## TaNb4Ga3 (C2/c), neutral Ta vacancy, 32-atom cell
optB88-vdW results
DOS within ~0.4 eV of E_F: 0.697 states/eV per atom

## SrMgHfPt2 (I-4m2)
MVS results
DOS within ~0.4 eV of E_F: 0.584 states/eV per atom

## HfZrInAl (P4mm), neutral In-on-Al antisite, 32-atom cell
DFT-HSE06 results
DOS within ~0.4 eV of E_F: 0.517 states/eV per atom

## TiZnIn2 (P4/mmm), Mn-for-Ti substitution (Mn_Ti), 25% Mn doping
DFT-HSE06 results
remark: doubtful: the cells may be in different spin or electronic states, so their differences needn't come from the stated change
DOS within ~0.4 eV of E_F: 0.293 states/eV per atom

## Zr2Ta3WC6 (P-3m1)
AM05 results
DOS within ~0.4 eV of E_F: 0.315 states/eV per atom

## Zr2Se (P63/mmc), Cl-for-Se substitution (Cl_Se), sublattice concentration 1/8
DFT-PBEsol results
DOS within ~0.4 eV of E_F: 0.659 states/eV per atom

## Sr2CuO3 (Immm), Ga-for-Cu substitution (Ga_Cu), sublattice concentration 1/5
DFT-PBEsol results
remark: doubtful: the average over energy may be far from the value at the Fermi level itself, and can even change the other way
DOS within ~0.4 eV of E_F: 0.145 states/eV per atom

## Ta4CoAl (P4/mcc)
HISS results
DOS within ~0.4 eV of E_F: 0.536 states/eV per atom